Calculated properties

ωB97M-V/SMD//B3LYP-D4 run on OH⁻ attack, with N(CH3)4⁺, on the Si-Si bond of SiF2-Si in water, at an edge site of a ten-atom Si cluster capped with H that models a Si(100) surface, 3 further explicit waters, etchant at 1 mol/L, its parts already together, associative path (remark: this method missed its lab check) finished: G_rel of the reactant complex (RC) at 25 °C, with the infinitely separated reactants set to zero = 26.6 kJ mol⁻¹, ΔG(INT1, adduct) at 25 °C relative to separated reactants = -65.1 kJ mol⁻¹, ΔG(TS2, Si–Si cleavage) vs. separated reactants at 25 °C = -46.9 kJ mol⁻¹, G(INT2) − G(separated reactants) at 25 °C (bond broken, new group on the center) = -52.2 kJ mol⁻¹, G_rel of the 3rd TS (H transfer, T = 25 °C, zero at separated reactants) = -49.4 kJ mol⁻¹, relative Gibbs energy of the post-reaction complex (25 °C, separated reactants as zero) = -164.0 kJ mol⁻¹
PBE0-D3(BJ)/SMD//B3LYP-D4 run on aqueous-phase scission of the indium–oxygen bond in In(OH)2(H2O)-OIn(OH)2(H2O) (a molecular model for In2O3) by the Cl⁻ ion, 3 further explicit waters, etchant at 1 mol/L, a path on which the metal first binds the new group (remark: this method missed its lab check; includes the metal's uptake of water; the metal may hold too few waters; forms with a further bridge, which can be much lower, were left out) finished: G_rel of the reactant complex (RC) at 25 °C, with the infinitely separated reactants set to zero = -30.7 kJ mol⁻¹, ΔG of TS1 for In-Cl bond formation at 25 °C with respect to the separate reactants = -20.8 kJ mol⁻¹, Gibbs free energy of the intermediate (bond intact, new non-water ligand on the metal) relative to the separated reactants at 25 °C = -47.3 kJ mol⁻¹, Gibbs free energy of TS2 (In–O bond cleavage) relative to the separated reactants at 25 °C = -12.0 kJ mol⁻¹
ωB97M-V/SMD//B3LYP-D4 run on aqueous cleavage of the Si-O bond of SiF3-OAl(OH)3⁻ (a cluster model of a silicate of Al) by water (helped by H3PO4), 3 further explicit waters, etchant at 1 mol/L, associative path (remark: this method missed its lab check; includes the metal's uptake of water; the metal may hold too few waters; forms with a further bridge, which can be much lower, were left out) finished: G_rel of the reactant complex (RC) at 25 °C, with the infinitely separated reactants set to zero = -0.7 kJ mol⁻¹, ΔG at 25 °C from the separated reactants to the first transition state (Si–O bond formation with hydrogen transfer) = 24.1 kJ mol⁻¹, ΔG(INT1, adduct) at 25 °C relative to separated reactants = -4.7 kJ mol⁻¹, TS2 free energy vs. free reactants (2 H transfers, 25 °C) = 4.9 kJ mol⁻¹, ΔG(IM2) relative to isolated reactants (adduct, T = 25 °C) = -1.6 kJ mol⁻¹, Gibbs free energy of TS3 (Si-O bond formation) relative to the separated reactants at 25 °C = 25.2 kJ mol⁻¹
LC-ωPBE-D3(BJ)/SMD//B3LYP-D4 run on aqueous-phase scission of the yttrium–oxygen bond in Y(OH)F(H2O)-OY(OH)2(H2O) (a molecular model for Y2O3) by the F⁻ ion, 3 further explicit waters, etchant at 1 mol/L, a path on which the metal first binds the new group (remark: this method missed its lab check; includes the metal's uptake of water; the metal may hold too few waters; forms with a further bridge, which can be much lower, were left out) finished: G_rel of the reactant complex (RC) at 25 °C, with the infinitely separated reactants set to zero = -49.6 kJ mol⁻¹, ΔG of TS1 for Y-F bond formation at 25 °C with respect to the separate reactants = -23.6 kJ mol⁻¹, relative Gibbs energy of the post-reaction complex (25 °C, separated reactants as zero) = -35.4 kJ mol⁻¹
ωB97M-V/C-PCM//B3LYP-D4 run on reaction of the silicon oxynitride model cluster Si(OH)3-OSi(NH2)3 with HF and H3O⁺ in water to break the Si–O bond, 3 further explicit waters, etchant at 1 mol/L, its parts already together, associative path (remark: this method missed its lab check) finished: G_rel of the reactant complex (RC) at 25 °C, with the infinitely separated reactants set to zero = -43.9 kJ mol⁻¹, ΔG of TS1 for Si-F bond formation at 25 °C with respect to the separate reactants = -10.7 kJ mol⁻¹, Gibbs free energy of the intermediate (adduct) relative to the separated reactants at 25 °C = -53.6 kJ mol⁻¹, G_rel of transition state 2 (H transfer and Si–O bond rupture, 25 °C, zero at the isolated reactants) = -22.4 kJ mol⁻¹, relative Gibbs energy of the post-reaction complex (25 °C, separated reactants as zero) = -59.3 kJ mol⁻¹
ωB97M-V/SMD//B3LYP-D4 run on water-induced Si–Si bond scission in the Si(SiH3)(OH)2-SiH3 cluster model of silicon in aqueous solution, 2 further explicit waters, in pure water, direct path with no adduct (remark: this method missed its lab check) finished: G_rel of the reactant complex (RC) at 25 °C, with the infinitely separated reactants set to zero = 10.1 kJ mol⁻¹, G(TS1) − G(separated reactants) for Si-O formation and Si-Si cleavage at 25 °C = 96.1 kJ mol⁻¹, intermediate free energy referenced to the free reactants (bond broken, entering group bonded to the centre, 25 °C) = 86.3 kJ mol⁻¹, ΔG of TS2 vs. separated reactants (H transfer, 25 °C) = 90.3 kJ mol⁻¹, relative Gibbs energy of the post-reaction complex (25 °C, separated reactants as zero) = -98.4 kJ mol⁻¹
ωB97M-V/SMD//B3LYP-D4 run on Si–Si hydrolysis of SiH(OH)2-SiH3 (silicon cluster model, aqueous, H3PO4-assisted), 3 further explicit waters, etchant at 1 mol/L, direct path with no adduct (remark: this method missed its lab check) finished: G_rel of the reactant complex (RC) at 25 °C, with the infinitely separated reactants set to zero = 22.5 kJ mol⁻¹, Gibbs energy of activation Δ‡G at 25 °C referenced to the separated reactants (Si–O bond making, Si–Si bond breaking, 2 hydrogen transfers) = 102.3 kJ mol⁻¹, relative Gibbs energy of the post-reaction complex (25 °C, separated reactants as zero) = -95.4 kJ mol⁻¹
LC-ωPBE-D3(BJ)/SMD//B3LYP-D4 run on Si–C bond-breaking reaction of SiF3-CH2Si(OH)3 (a cluster modeling SiC or SiCO) with F⁻ in water, 3 further explicit waters, etchant at 1 mol/L, associative path (remark: this method missed its lab check) finished: G_rel of the reactant complex (RC) at 25 °C, with the infinitely separated reactants set to zero = 21.0 kJ mol⁻¹, ΔG at 25 °C from the separated reactants to the first transition state (Si–O bond formation with hydrogen transfer) = 39.3 kJ mol⁻¹, ΔG(INT1, adduct) at 25 °C relative to separated reactants = 12.2 kJ mol⁻¹, ΔG(TS2) vs. separated reactants (Si–F formation, 3 H transfers, 25 °C) = 64.4 kJ mol⁻¹, ΔG(IM2) relative to isolated reactants (adduct, T = 25 °C) = 16.8 kJ mol⁻¹, ΔG of TS3 relative to separated reactants (Si–C bond breaking, H transfer, 25 °C) = 105.8 kJ mol⁻¹
ωB97M-V/C-PCM//B3LYP-D4 run on germanium Ge-Ge bond oxidation (aqueous, oxidizer H2O2, cluster model Ge(OH)2F-GeH3), 3 further explicit waters, etchant at 1 mol/L, multistep oxidation (remark: this method missed its lab check) finished: G_rel of the reactant complex (RC) at 25 °C, with the infinitely separated reactants set to zero = 21.1 kJ mol⁻¹, Gibbs free energy of the intermediate (adduct) relative to the separated reactants at 25 °C = 39.0 kJ mol⁻¹, TS2 free energy relative to the sum of the isolated reactants (Ge-O forms as Ge-Ge and O-O break with H transfer, T = 25 °C) = 105.1 kJ mol⁻¹, relative Gibbs energy of the post-reaction complex (25 °C, separated reactants as zero) = -344.3 kJ mol⁻¹
PBE0-D3(BJ)/SMD//B3LYP-D4 run on cleavage by OH⁻ with N(CH3)4⁺ of the Si–O bond of Si(NH2)(OH)2–OSiH3, a silicon oxynitride cluster, in aqueous medium, 3 further explicit waters, etchant at 1 mol/L, its parts already together, associative path (remark: this method missed its lab check) finished: G_rel of the reactant complex (RC) at 25 °C, with the infinitely separated reactants set to zero = -18.7 kJ mol⁻¹, ΔG of TS1 for Si-O bond formation at 25 °C with respect to the separate reactants = 40.7 kJ mol⁻¹, ΔG(INT1, adduct) at 25 °C relative to separated reactants = 6.3 kJ mol⁻¹, ΔG of TS2 vs. separated reactants (H transfer, 25 °C) = 15.0 kJ mol⁻¹, ΔG(IM2) relative to isolated reactants (adduct, T = 25 °C) = -2.7 kJ mol⁻¹, free energy of adduct intermediate IM3 with respect to the isolated reactants at 25 °C = -10.0 kJ mol⁻¹
DLPNO-CCSD(T)/CBS//B3LYP-D4 plus ωB97M-V/SMD solvation run on oxidation of the Si–Ge bond in the SiGe cluster model SiH2(GeH3)-GeH3 by H2O2 in aqueous solution, no further explicit waters, etchant at 1 mol/L, one-step oxidation (remark: this method missed its lab check) finished: G_rel of the reactant complex (RC) at 25 °C, with the infinitely separated reactants set to zero = 26.1 kJ mol⁻¹, ΔG_TS vs. isolated reactants (Si–O + Ge–O formation, Si–Ge + O–O scission, T = 25 °C) = 173.7 kJ mol⁻¹, relative Gibbs energy of the post-reaction complex (25 °C, separated reactants as zero) = -415.9 kJ mol⁻¹
r2SCAN-D4/SMD//B3LYP-D4 run on aqueous H2O2 oxidation, with HCl participating, of the Si–Ge bond in a cluster mimicking SiGe (SiH3-GeH3), 3 further explicit waters, etchant at 1 mol/L, its parts already together, one-step oxidation (remark: this method missed its lab check) finished: G_rel of the reactant complex (RC) at 25 °C, with the infinitely separated reactants set to zero = 30.1 kJ mol⁻¹, relative Gibbs energy of the TS referenced to separated reactants (Si-O forms, Ge-O forms, Si-Ge breaks, O-O breaks, 2 H transfers, 25 °C) = 97.5 kJ mol⁻¹, relative Gibbs energy of the post-reaction complex (25 °C, separated reactants as zero) = -402.1 kJ mol⁻¹